DFT results

C24H18BrCo2KO8 (P-1) was studied in r2SCAN + spin-orbit coupling, where its split-off energy Δso equals 0.41 eV, its energy separation of the spin-split valence bands equals 0.00 meV, its spin-splitting coefficient αVB equals 0.00 eV Å, its spin splitting of the conduction band equals 0.00 meV and its conduction-band spin-splitting constant α equals 0.00 eV Å.